Calculations on gaseous Al(acac) (name: (acetylacetonato)aluminium) with binary-encounter-Bethe (BEB) theory on G0W0 levels//ωB97X-D3(BJ) (remark: not checked against measurements) yield a total electron-impact ionization cross section at 50 eV of 17.9 Å², a total electron-impact ionization cross section at 70 eV of 18.8 Å², a total electron-impact ionization cross section at 100 eV of 18.2 Å², a total electron-impact ionization cross section at 200 eV of 14.5 Å², a total electron-impact ionization cross section at 500 eV of 8.52 Å² and a total electron-impact ionization cross section at 1000 eV of 5.17 Å².
Calculations on the reaction SiHI2* → SiHI* + I* on Si/Ti-terminated Ti5Si3(0001) with harmonic transition-state theory on r2SCAN+rVV10//rev-vdW-DF2 (remark: the same calculation in rev-vdW-DF2 missed its lab check on barriers; run without spin, with rev-vdW-DF2's change with spin added; the program warned about an electronic state; further bonds break past the saddle) yield a log10 of the forward rate constant in s⁻¹ (200 °C) of 4.1, a log10 of the forward rate constant in s⁻¹ (300 °C) of 5.6, a log10 of the forward rate constant in s⁻¹ (400 °C) of 6.7 and a log10 of the backward rate constant in s⁻¹ (300 °C, per site at unit coverages) of -6.2.
Calculations on the reaction Ge-O + HBr → Ge-Br + H-O of one molecule with one Ge-O bond in a-GeO2 (for one representative 1.74 Å Ge–O bond, attacked Ge coordinated by 4 O, leaving O by 2 Ge, Ge–O–Ge angle 127°) with r2SCAN+rVV10 (remark: a learned potential made the glass) yield a zero-point correction to the energy of the molecule beside the bond before it reacts (relative to the free gas and the empty glass) of 0.03 eV.
With PBEsol ΔSCF on r2SCAN+rVV10 geometries, we obtain for a Hf atom (in Cl4Hf; bonded to 4 Cl, and to 2 F of the surface) of reacted HfCl4 (turned into Cl4FHf (with F from the slab, on F and Ga)) on GaN(10-10), with one F on each top Ga and one H on each top N (θ = 1.01 nm⁻²) (remark: its lab check passed, but had no case like this; its calibration, in a metal, may not carry over; other products may be lower; less sure for a transition metal in a compound) a core-level Hf 4f7/2 binding energy (from the vacuum level of the adsorbate-free surface, calibrated to one measured line) of 22.59 eV.
With rev-vdW-DF2//r2SCAN+rVV10, we obtain for the etch step (*O)2SiF2 + HF(g) → (*O)SiF3 + *OH (HF breaking the Si-O back bond, with a neighbouring group of the surface as the proton's relay) on amorphous SiO2 with an OH coverage of 4.1 nm⁻² (four-coordinate silicon site, initial bond distances 1.58 and 1.58 Å to fluorine, 1.59 and 1.61 Å to oxygen, 1.45 nm² cell) (remark: r2SCAN+rVV10 missed its lab check on barriers; one patch of a glass that a learned potential made; one site of one small amorphous model; the surface is metastable, as it has a lower form) a reverse barrier of 2.04 eV.
With r2SCAN meta-GGA, we obtain for an O atom (bonded to 3 In and 1 Zn; 2.66 Å from the defect) at an O vacancy holding one H (charge +1; as H on metal; the missing O was bonded to 4 In; nearest metals In at 2.1 Å, In at 2.3 Å, In at 2.3 Å, In at 2.5 Å and In at 3.1 Å) in In-Ga-Zn oxide (amorphous, 3:1:1 metal atomic ratio) (remark: not checked against measurements; a learned potential made the glass; without the cell's charged background, about 0.2 eV higher per unit of positive charge; with the core hole its sign may differ) an initial-state O 1s binding-energy shift (relative to its element's mean in the defect-free film) of -0.20 eV and an initial-state O 1s binding-energy shift (relative to the same atom without the defect) of -0.06 eV.
Calculations on a wurtzite-type ZnO(0001) layer contacted on both sides by grounded WSi2(110) electrodes (8 cation planes, tetragonal WSi2 under the strain needed to match the film, sharp single-domain model) with PBEsol with a finer k-mesh on r2SCAN+rVV10 geometries (remark: the same calculation in r2SCAN+rVV10 missed its lab check; the electrode is strained by up to 5.8%; carriers spilled into the film in r2SCAN+rVV10, so barriers and fields reflect a pinned band edge, not the interface; includes any change in the interface's bonding) yield a change in the electron barrier on polarization switching (pointing away from the electrode minus toward it) of -0.91 eV.
Calculations on the reaction Ir(hfac)(CO)2* → Ir(CO)2* + hfac* on Ir(211) precovered with 7.7 NH per nm² (1.82 nm² cell, hfac: hexafluoroacetylacetonate) with harmonic transition-state theory on r2SCAN+rVV10//rev-vdW-DF2 (remark: the same calculation in rev-vdW-DF2 missed its lab check on clean surfaces' barriers; an adsorbed state may be short-lived; it may split as it lands; the barrier may be far too high, as the path may not begin at the reactant's lowest pose; DFT didn't follow the whole path; may be too fast, as any rise to the separated fragments isn't counted) yield a log10 of the forward rate constant in s⁻¹ (200 °C) of 4.5, a log10 of the forward rate constant in s⁻¹ (300 °C) of 6.2 and a log10 of the forward rate constant in s⁻¹ (400 °C) of 7.3.